DFT (r2SCAN) predicts that Hf₄Nb₆InSn₄C₈ (P2/m) has an atomic volume of 16 A^3/atom.